DFT results

[r²SCAN+rVV10] PaOs3B (Pm-3m): elastic shear modulus = 150 GPa, Young's modulus = 385 GPa
[DFT (r2SCAN)] CdP2 (I4122): elastic shear modulus = 29 GPa, Young's modulus = 73 GPa
[r²SCAN+U] SrCeV2O8 (P21/c): elastic shear modulus = 37 GPa, Young's modulus = 98 GPa
[r²SCAN+U] BaV2Si4O12 (C2/m): elastic shear modulus = 51 GPa, Young's modulus = 132 GPa
[DFT (r2SCAN)] Nb3CuB3 (Cmcm): elastic shear modulus = 188 GPa, Young's modulus = 453 GPa
[DFT-PBEsol] NiS (P213): elastic shear modulus = 32 GPa, Young's modulus = 86 GPa
[DFT (r2SCAN)] VW6O12 (P1): elastic shear modulus = 65 GPa, Young's modulus = 162 GPa
[DFT (r2SCAN)] ordered Ta1.5Nb1.5VIr4Ge4 (Pmm2): elastic shear modulus = 82 GPa, Young's modulus = 217 GPa